Computed values

beta-platinum(IV) oxide in Pnnm, (110) slab, 6.4 Å film by hybrid DFT (HSE06) => conduction band minimum below the vacuum level 6.8 eV
rhombohedral TaMoS3Se in R3m, bromine atom occupying a selenium lattice site (BrSe), 1 in 4 by rVV10 => N(E) within ~0.4 eV of EF 0.454 states/eV per atom
Mg3La, (0001) film, about 8 Å thick, with Cd for the outermost La by DFT (PBEsol) => work function φ 3.4 eV
monoclinic W2SeTe3 in P2/m, 2D slab, 4 layers by TASK => conduction band minimum below the vacuum level 3.2 eV
tetragonal SrCa2Pd2 in P4/mbm, platinum atom occupying a palladium lattice site (PtPd), 1 in 12 by DFT (r2SCAN) => substitution energy -0.7 eV
Cs3Li2Br5 in Cm, Se substituting for Br (3-fold site), 1 in 15 by DFT (r2SCAN) => net spin magnetic moment per cell 1 Bohr magnetons, largest local magnetic moment (spin contribution) 0.566 Bohr magnetons
Ru3Sn7 in Im-3m, Sb substituting for Sn (4-fold site), 1 in 28 by hybrid DFT (HSE06) => theoretical E_gap (HOMO-LUMO) 0.000 eV
Ti2Al in P-62m, (10-10) surface, 13.0 Å film by hybrid DFT (HSE06) (remark: doubtful: it includes the strain energy of another functional's geometry) => surface energy γ 1.9 J/m2
monoclinic CaSb2O4 in C2/m, 2D slab, 1 layer by rVV10 => ionization potential 5.2 eV
rhombohedral Co3AgCu3 in R3m, (11-20) slab, 6.4 Å film by DFT (LDA) (remark: doubtful) => spin polarization ratio near the Fermi energy -59.04 %
tetragonal Cu2NiAsS4 in I-42m, zinc atom occupying a copper lattice site (ZnCu), 1 in 8 by hybrid DFT (HSE06) (remark: doubtful: it includes the strain energy of another functional's geometry) => substitution energy -0.8 eV
triclinic Ge14Sb2Se19 in P1, close pair by HISS (remark: doubtful: it includes the strain energy of another functional's geometry) => binding energy Eb of the defect pair (negative for attraction) -1.271 eV
orthorhombic ZrMnGe in Pnma, (010) slab, 7.4 Å film by DFT (PBEsol) => net spin moment 0.7 Bohr magnetons per atom
orthorhombic Ti2NbB4 in Immm by DFT (r2SCAN) => cell parameter a 3.061 Å, cell parameter along the b axis 3.286 Å, length of lattice vector c 13.82 Å, volumetric mass density 5.541 g/cm^3, average nearest-neighbor distance ⟨dNN⟩ 2.037 Å, smallest interatomic separation 1.793 Å
KNCO in R3m, (11-20) surface, 10.4 Å film by r2SCAN+rVV10 => ionization potential 5.7 eV
LaPdGaAl2, (100) film, about 9 Å thick ({100} on the underlying tetragonal axes) by DFT (PBEsol) => N(E) within ~0.2 eV of EF 0.674 states/eV per atom
K2NaNbSe4 in I-42m, (100) surface, 12.0 Å film by HISS => conduction band minimum below the vacuum level 3.7 eV
trigonal CsRbCd2Sb2 in P-3m1, bismuth atom occupying an antimony lattice site (BiSb), 1 in 8 by DFT (r2SCAN) => theoretical maximum bandgap in the neighbourhood of the Fermi energy 0.265 eV, theoretical E_gap (HOMO-LUMO) 0.265 eV
orthorhombic W2MoVSe8 in Pmm2, neutral selenium vacancy (Vac_Se) (site 4 of 4), 24-atom cell by DFT (r2SCAN) => spin polarization ratio near the Fermi energy 17.14 %, net spin magnetic moment per cell 1.972 Bohr magnetons, largest local magnetic moment (spin contribution) 1.150 Bohr magnetons
monoclinic rubidium silanide in P21/m by DFT (PBEsol) => directionally averaged hole effective mass (harmonic mean) 1.332 m0, Hill-averaged shear modulus GH 7.47 GPa, Young's modulus (Voigt–Reuss–Hill average) 18.66 GPa, isotropic Poisson ratio (VRH) 0.249, longitudinal sound speed in the polycrystalline material 3.149 km s⁻¹
rhombohedral Zr3VN4 in R-3m, cobalt atom occupying a vanadium lattice site (Co_V), 1 in 4 by DFT (r2SCAN) (remark: doubtful: the cells may be in different spin or electronic states, so their differences needn't come from the stated change) => substitution energy 0.7 eV
tetragonal calcium squarate in I41/amd, neutral oxygen vacancy (VO), 36-atom cell by hybrid DFT (HSE06) => theoretical maximum bandgap in the neighbourhood of the Fermi energy 2.942 eV, theoretical E_gap (HOMO-LUMO) 2.942 eV
monoclinic ZnHgSeTe in C2 by DFT (LDA) => theoretical Eg 0.0 eV
trigonal Nb10Ge7 in P-31m, (10-11) slab, 8.4 Å film by DFT (r2SCAN) => average nearest-neighbor distance ⟨dNN⟩ 2.618 Å, film thickness measured between the outermost atomic centers 7.474 Å, smallest interatomic separation 2.538 Å